| crystal | case | theory | remark | computed center of gravity of the majority-spin in-gap impurity band relative to the valence-band maximum [eV] | computed lower edge of the spin-up (majority) impurity band in the bandgap relative to EV [eV] | computed highest energy of the dopant-induced gap band in the majority spin channel with respect to the VBM [eV] | occupancy of the majority-spin in-gap impurity band [%] | in-gap IB weight on Re (majority spin, ↑) [%] | fraction of the majority-spin in-gap impurity band localized on the nearest neighbors of Re [%] |
|---|---|---|---|---|---|---|---|---|---|
| rhenium-doped 2H-MoS₂ (P63/mmc) at a doping level of 3.7×10²⁰ atoms/cm³ (2% Mo-site substitution) | bulk layered crystal, periodic array of neutral dopants, at the undoped r2SCAN+rVV10 lattice, no spin-orbit coupling | LAK on r2SCAN+rVV10 geometries | not checked against measurements; its carriers are neither clearly free nor bound | 1.02 | 0.95 | 1.09 | 72 | 21 | 7 |